Simulation summary

Within revPBE, rock salt LaTe is found to have a stiffness matrix element C33 of 129 GPa, a stiffness matrix element C44 of 8.4 GPa and a stiffness matrix element C66 of 8.4 GPa.